Simulation summary

formula & symmetry & theory & remark & highest-frequency Γ mode without LO–TO splitting [1/cm] \\
\hline
Br1 Cl2 Li1 Mg1 & P2₁/m & rVV10 & without LO-TO splitting & 350 \\